Simulation summary

LuCuSSe [No. 12] | r²SCAN | average distance from the Lu site to its 9 nearest neighbors 2.906 angstrom